Formula; Case; Theory; Remark; Result
gaseous TeEtCl; name: chloro(ethyl)tellurium; ωB97M-V//ωB97X-D3(BJ); -; "change in the cation's energy on relaxing from the neutral's geometry -0.06 eV; change in the anion's energy on relaxing from the neutral's geometry -1.11 eV"
clean Si-Co-Si trilayer-terminated CoSi2(111); "C atom (in C4H10Ga; bonded to 3 H and C; one of 2 alike) of reacted GaEt3 (split into C4H10Ga (on Co and Si) and C2H5 (on Si)), adsorbate coverage of 0.91 per nm²"; r²SCAN+rVV10; other products may be lower; "bond length C-H 1.09 Å; bond length C-C 1.53 Å; height above the adsorbate-free surface's top heavy atom 3.5 Å"
the gas-phase dissociation Cu(acac)(NCMe)⁺ → Cu(acac)⁺ + MeCN; NCMe: acetonitrile, acac: acetylacetonato; ωB97M-V//ωB97X-D3(BJ); "not checked against measurements; the double hybrid and the other functionals disagree"; dissociation energy at 0 K 2.31 eV
cyclo[C(CHCH2)CHCHCHCHCH] adsorbed on Ru(0001) precovered with 2.0 CN per nm²; 1.02 nm² surface supercell; optB88-vdW//rev-vdW-DF2; the same calculation in rev-vdW-DF2 missed its lab check on clean surfaces; "adsorption energy (negative if bound) -3.61 eV; change in adsorption energy from the clean surface (positive if weaker) -0.23 eV"
F–As pair (neutral atoms, isolated); lowest of the calculated electronic states; scalar-relativistic r²SCAN; -; "highest occupied orbital energy (1 Å apart) -4.14 eV; highest occupied orbital energy (1.1 Å apart) -4.30 eV; highest occupied orbital energy (1.2 Å apart) -4.52 eV; highest occupied orbital energy (1.3 Å apart) -4.78 eV; highest occupied orbital energy (1.4 Å apart) -5.05 eV; highest occupied orbital energy (1.5 Å apart) -5.33 eV"
Al(001)/P4mm-PbTiO3(001)/Al(001) junction in short circuit; 17 cation planes thick, ending in PbO, fcc Al strained to fit the film, abrupt single-domain model, at the interface that the polarization points away from; r²SCAN+rVV10; not checked against measurements; "areal density of contacts from the film's O to the electrode's Al 6.6 per nm²; shortest length of contacts from the film's O to the electrode's Al 1.74 Å; mean length of contacts from the film's O to the electrode's Al 1.74 Å; areal density of contacts from the film's Pb to the electrode's Al 6.6 per nm²; shortest length of contacts from the film's Pb to the electrode's Al 3.10 Å; mean length of contacts from the film's Pb to the electrode's Al 3.10 Å"
Al(CH3)I2 adsorbed on Al-terminated γ-TiAl(110); -; rev-vdW-DF2; some starts fell apart, so it may be short-lived; "zero-point energy change on adsorption 0 eV; net Bader charge on the adsorbate -1.03 e; work function change on adsorption (one adsorbate per 1.37 nm²) 0.47 eV; highest harmonic wavenumber of the adsorbate 3019 cm-1"
amorphous WO3 with 4.1 OH per nm² (a model of tungsten's native oxide); "reaction O-H* + Ru(EtCp)2 → O-Ru(EtCp)* + EtCpH (Ru(EtCp)2 = bis(ethylcyclopentadienyl)ruthenium) at a full inhibitor layer of trimethoxy(propyl)silane (bound by Si(nPr)(OMe)3 + H* → SiC5H13O2* + CH4O; 2.0 per nm²), less one molecule per cell,, 1.46 nm² cell, gas at 10 Pa"; transition-state theory on rev-vdW-DF2//r²SCAN+rVV10; "not checked against measurements; one patch of a glass that a learned potential made; with estimated vibrations"; "Arrhenius activation energy of desorption of the gaseous product (250 °C) 0.73 eV; log10 of the rate constant of desorption of the gaseous product in s⁻¹ (250 °C) 12.5"